Formula & Space group & Case & Theory & Remark & Result & observed \\
\hline
trigonal Zr$_{5}$SSe$_{5}$Te$_{4}$ & P3m1 & - & r2SCAN+D3(BJ) & - & V/N 27 Å3/atom & - \\
orthorhombic Ag$_{2}$Ce$_{2}$O$_{2}$TeS & Imma & - & HSEsol & - & maximum local spin moment 0.958 μB & - \\
tetragonal YYbLi$_{2}$F$_{8}$ & I$\bar{4}$ & - & r2SCAN & - & electron band mass 0.62 m_e & - \\
tetragonal Fe$_{5}$USi$_{3}$ & P4/mmm & - & PET-OMat-S (machine-learned potential) & - & second-order elastic constant C$_{44}$ 124.9 GPa; polycrystalline Poisson's ratio ν (Hill average) 0.237; longitudinal wave speed c$_{L}$ in a polycrystal 6.233 km s⁻¹; polycrystalline shear wave velocity 3.659 km s⁻¹; Debye temperature from elastic constants 515.3 K & - \\
orthorhombic InCo$_{2}$Sr$_{2}$ & Immm & ferromagnetic (001) sheets with alternating magnetization & HSE06 & doubtful: the cell isn't fully relaxed & magnetization M 0.0 μB per atom & - \\
triclinic Ag$_{2}$MgGeSe$_{4}$ & P1 & - & PET-MAD-S 1.6 (machine-learned potential) & - & bulk modulus B$_{0}$ 47 GPa & - \\
Heusler Co$_{2}$MnSi & - & biaxially strained by +1.2% in the (001) plane & LDA & - & mean density of states in a window of roughly ±0.2 eV centred on E$_{F}$ 0.378 states/eV per atom; avg. Fermi velocity v$_{F}$ 4.315 10⁵ m/s; spin polarization near the Fermi level 55.54 %; maximum local spin moment 2.862 μB; E$_{strain}$ 3.282 meV atom⁻¹; mean in-plane stress σ$_{∥}$ (positive = tensile) 4.090 GPa & unstrained Co2MnSi (Heusler, Fm-3m): ordered moment = 3.57 μB (for Mn) \\
triclinic C$_{14}$H$_{12}$CoN$_{2}$O$_{10}$ & P$\bar{1}$ & at a pressure of 4 GPa & PBEsol+SOC & - & magnetization M 0.0 μB per atom & - \\